DFT results

PBE+D3(BJ) run on YTaSe6 in Pm finished: formation energy from the elements = -0.88 eV atom⁻¹